First-principles data

* TiPd<sub>2</sub> (space group I4/mmm, tetragonal), In<sub>Pd</sub> defect, 1 in 18: DFT (PBEsol) electronic DOS in a window of about ±0.4 eV centered on the Fermi energy 0.592 states/eV per atom
* Ag<sub>2</sub>SnSe<sub>3</sub> (space group Cmc2<sub>1</sub>, orthorhombic), (010) surface, 3.7 Å film: HSE06 hybrid DFT calculated bandgap 1.84 eV; vs lab value: bulk Ag2SnSe3 (phase not stated): band gap = 0.81 eV (293 K, photoelectric gap, photoconductivity)
* RuNi<sub>2</sub>Ga<sub>3</sub> (space group P4/mmm, tetragonal), Al<sub>Ni</sub> defect, 1 in 8: r2SCAN meta-GGA electronic DOS in a window of about ±0.4 eV centered on the Fermi energy 0.387 states/eV per atom
* ordered InP<sub>0.5</sub>As<sub>0.375</sub>Sb<sub>0.125</sub> (space group Cm, monoclinic), Hg<sub>In</sub> defect (site 7 of 8), 1 in 16: DFT (PBEsol) substitution energy E<sub>sub</sub> 0.85 eV
* ordered W<sub>0.25</sub>Mo<sub>0.75</sub>S<sub>1.5</sub>Te<sub>0.5</sub> (space group Pm, monoclinic), neutral Te<sub>i</sub> defect, 24-atom cell, from the pure elements: r2SCAN+rVV10 (remark: doubtful: the cells may differ in a second way, such as a distortion that only some of them made, so their differences needn't come from the stated change) defect formation energy 2.92 eV
* GeSb<sub>2</sub>Te<sub>4</sub> (space group R3m, rhombohedral): HSE06 hybrid DFT calculated max. energy gap near E<sub>F</sub> 0.355 eV, calculated HOMO-LUMO gap 0.355 eV
* Ti<sub>10</sub>Sn<sub>7</sub> (space group P-31m, trigonal), (11-20) surface, 8.1 Å film: r2SCAN meta-GGA average nearest-neighbor distance 2.741 Å, height difference between the highest and lowest nuclei in the film 7.523 Å, shortest interatomic distance 2.679 Å
* TaNbIrAl3 (space group P63mc): r2SCAN meta-GGA enthalpy of formation -0.69 eV/atom
* La<sub>2</sub>NiGa<sub>10</sub> (space group I4/mmm, tetragonal), neutral V<sub>Ga</sub> defect (site 1 of 4), 26-atom cell, from the pure elements: r2SCAN+SOC (remark: doubtful: it includes the strain energy of another functional's geometry) defect formation energy 0.54 eV
* HfW2MoSi7As (space group Amm2), close pair: r2SCAN-L electronic DOS in a window of about ±0.4 eV centered on the Fermi energy 0.273 states/eV per atom
* Pd<sub>9</sub>NiSn<sub>2</sub> (space group P4/mmm, tetragonal): AM05 (remark: not the ground state; doubtful) enthalpy of formation -0.34 eV/atom
* Al<sub>2</sub>S<sub>2</sub>Se (space group I4<sub>1</sub>md, tetragonal): WC average electron effective mass 0.38 m_0
* Ba<sub>2</sub>SrB<sub>2</sub>O<sub>6</sub> (space group R-3m, rhombohedral), Pb<sub>Sr</sub> defect, 1 in 4: r2SCAN meta-GGA a-axis lattice constant 5.516 Å, c 18.86 Å, average bond length at the dopant site (6 nearest neighbors) 2.520 Å, relative change in volume per atom 0.280 %
* ordered Mg<sub>0.75</sub>Zn<sub>0.25</sub>Pt (space group C2/m, monoclinic), Ca<sub>Mg</sub> defect (next to 8 Pt and 4 Zn), 1 in 12: HSE06 hybrid DFT substitution energy E<sub>sub</sub> 0.86 eV
* TiGa6AlAs8 (space group P1), far pair: HSE06 hybrid DFT calculated HOMO-LUMO gap 0.357 eV
* VPd<sub>3</sub>Cu<sub>2</sub> (space group P4/mmm, tetragonal), (101) surface, 13.2 Å film: HSE06 hybrid DFT calculated bandgap 0.00 eV
* CsTaSBr<sub>4</sub> (space group C2, monoclinic): HSE06 hybrid DFT average electron effective mass 1.30 m_0
* RbGeVCl<sub>6</sub> (space group P312, trigonal): DFT-LDA net magnetization 0.22 μB/atom
* V<sub>2</sub>NAs (space group P6<sub>3</sub>/mmc, hexagonal): PBEsol+DMFT highest long-lived on-site d-electron moment in the paramagnetic (PM) phase 0.324 Bohr magnetons, maximum instantaneous local moment of a d shell 1.848 Bohr magnetons, quasiparticle mass renormalization 1.390
* antifluorite Mg<sub>2</sub>Ge, Bi<sub>Mg</sub> defect, 1 in 32: MS1 (remark: doubtful: it includes the strain energy of another functional's geometry) substitution energy E<sub>sub</sub> 1.64 eV
* HfZrTaS<sub>6</sub> (space group P312, trigonal): HSE06+D3(BJ) calculated bandgap 0.00 eV
* Cu<sub>3</sub>VSe<sub>3</sub>S (space group R3m, rhombohedral): r2SCAN meta-GGA cell volume per atom 21.1 Å³ per atom
* Tl2HSBr (space group P21/m), (100) surface, 6.0 Å film: r2SCAN+rVV10+SOC calculated bandgap 2.35 eV
* Ba2TaAs3 (space group Cmcm), neutral Ba vacancy, 24-atom cell: r2SCAN+D3(BJ)-ATM electronic DOS in a window of about ±0.4 eV centered on the Fermi energy 0.193 states/eV per atom
* FeSi<sub>2</sub> (space group P4/mmm, tetragonal), As<sub>Si</sub> defect, 1 in 16: DFT (PBEsol) electronic DOS in a window of about ±0.4 eV centered on the Fermi energy 0.475 states/eV per atom, spin polarisation near the Fermi level 8.69 %, maximum site-projected spin moment 0.099 Bohr magnetons
* HfSSe (space group P21/m), sheet, 1 layer: HSEsol E<sub>vac</sub> − E<sub>CBM</sub> 4.93 eV
* CaSn2Te3 (space group P-3m1), (11-20) surface, 4.5 Å film: DFT-LDA IP 5.23 eV
* Tl<sub>2</sub>ZrS<sub>3</sub> (space group P2<sub>1</sub>/m, monoclinic): rVV10 calculated max. energy gap near E<sub>F</sub> 0.846 eV, calculated HOMO-LUMO gap 0.846 eV
* AgCu<sub>6</sub> (space group Immm, orthorhombic), (010) surface, 7.0 Å film: r2SCAN meta-GGA average nearest-neighbor distance 2.486 Å, height difference between the highest and lowest nuclei in the film 5.481 Å, shortest interatomic distance 2.449 Å
* Zr4NbN4 (space group I4/m), (100) surface, 10.6 Å film: vdW-DF3-opt1 electronic DOS in a window of about ±0.2 eV centered on the Fermi energy 0.470 states/eV per atom
* Pd<sub>5</sub>AuInSb (space group Amm2, orthorhombic): DFT (PBEsol) electronic DOS in a window of about ±0.4 eV centered on the Fermi energy 0.426 states/eV per atom, highest Γ-point phonon frequency of the simulation cell 194.6 1/cm, mixing energy relative to Pd<sub>6</sub>InSb and Au<sub>6</sub>InSb in the P-6m2 structure -15.95 meV atom⁻¹
* In<sub>5</sub>Ga<sub>2</sub>P<sub>4</sub>As<sub>3</sub> (space group Cm, monoclinic), neutral V<sub>In</sub> defect (site 2 of 5), 42-atom cell, from the pure elements: r2SCAN+D3(BJ) (remark: doubtful) defect formation energy 4.03 eV